First-principles data

B3 AlAs, magnesium in an interstitial position, defects of charge +2 at 1 × 10²⁰ cm⁻³, no scattering by free electrons or holes by PBEsol (partly with r2SCAN force constants) + T-matrix and Boltzmann transport (remark: the same calculation in r2SCAN missed its lab check on dopants that give free carriers; the defect's scattering is probably a little low) → phonon thermal conductivity degradation (T = 300 K) 40 %, added lattice thermal resistivity Δ(1/κ_L) at 300 K 9.5 m K/kW
a shorted capacitor of tetragonal (P4mm) KNbO3 (001) between TiC(001) electrodes, 17 cation planes thick, ending in KO, rock-salt TiC strained to fit the film, abrupt single-domain model by r2SCAN+rVV10 (remark: the same calculation in HSE06 missed its lab check; the electrode is strained by up to 8.1%; sensitive to the k-mesh; carriers spilled into the film in r2SCAN+rVV10, so barriers and fields reflect a pinned band edge, not the interface) → φ_Bn at the interface where P points from the electrode into the film 0.25 eV, electron Schottky barrier height with polarization pointing toward the interface -0.51 eV, hole injection barrier at the electrode from which the polarization points away 1.72 eV, hole barrier height for polarization directed toward the interface 2.48 eV